[MACE-MPA-0 (machine-learned potential)] ordered LiGaS1.5Te0.5 in C2: E_form = -0.91 eV per atom